Simulation summary

At the r²SCAN+rVV10 level, Na substituting for Si in 1T-SiTe2 (P-3m1) (1 in 9) shows a cell parameter a of 3.793 angstrom, a lattice constant c of 6.937 angstrom, an avg. dopant–NN distance (6 neighbors) of 2.982 angstrom and a volume change per atom of 2.620 %.